Simulation summary

Within r2SCAN, the AuNiY(001) surface (space group #14) (13.7-Å-thick slab) is found to have a mean nearest-neighbor separation of 2.562 Å, a film thickness measured between the outermost atomic centers of 12.91 Å and a separation of the closest pair of atoms of 2.296 Å.
Within r2SCAN, nickel replacing gallium in GaGeMn (space group #129) (substitution level 1/8) is found to have an average DOS within approximately ±0.4 eV of the Fermi level of 0.382 states/eV per atom, a spin polarization ratio near the Fermi energy of 6.26 % and a maximum spin magnetic moment on a single atom of 2.400 Bohr magnetons.
Zr2TiNb2N5 (space group I4mm) was studied in PBEsol, where its volume equals 10.8 Å³ per atom.
A 2D sheet of BrIn₄S₅ (pair arrangement: intermediate) was studied in HSE06 (remark: doubtful), where its ionization energy equals 4.49 eV.
Within PBEsol+DMFT, the MnNi₂W(100) surface (space group #139) (3.5-Å-thick slab) is found to have a largest persistent d-electron local moment in the paramagnet of 3.559 Bohr magnetons and a highest instantaneous on-site magnetic moment of the d electrons of 3.723 Bohr magnetons.
Within LDA, the Al₅P₂Sb₃(100) surface (space group #119) (6.2-Å-thick slab) (remark: doubtful: it includes the strain energy of another functional's geometry) is found to have a surface formation energy of 0.81 J/m².
Sb substituting for Hg in CdHgTe2 (space group P3121) (1 in 9) was studied in r2SCAN, where its lattice constant a equals 4.555 Å, its unit-cell edge length c equals 21.57 Å, its average distance from the dopant site to its 2 nearest neighbors equals 2.971 Å and its ΔV/V (per-atom volumes) equals -0.760 %.
Within HSE06, gold replacing manganese in Mg₂MnO₃ (space group #71) (substitution level 1/6) is found to have a theoretical maximum bandgap in the neighbourhood of the Fermi energy of 1.687 eV, a theoretical highest occupied to lowest unoccupied eigenvalue gap of 1.687 eV, a net magnetic moment of the simulation cell (spin only) of 4 Bohr magnetons and a maximum spin magnetic moment on a single atom of 4.382 Bohr magnetons.
Cl substituting for N in AlN (space group Fm-3m) (3.7% Cl) was studied in PBEsol (remark: doubtful: the moment doesn't fit the electron count, so bands are partly filled on this k-mesh), where its net magnetic moment of the simulation cell (spin only) equals 0.667 Bohr magnetons and its maximum spin magnetic moment on a single atom equals 0.094 Bohr magnetons.
Bi₃O₁₄Sb₅ (space group #1) was studied in GAM, where its hole effective mass (harmonic mean over directions) equals 2.439 m_e.
Within AM05, potassium replacing rubidium in Mo₃RbS₃ (space group #176) (substitution level 1/4) is found to have a theoretical highest occupied to lowest unoccupied eigenvalue gap of 0.000 eV.
Ru substituting for Ta in M-type GdTaO4 (space group C2/c) (1 in 4) was studied in PBEsol, where its net magnetic moment of the simulation cell (spin only) equals 31 Bohr magnetons and its maximum spin magnetic moment on a single atom equals 6.886 Bohr magnetons.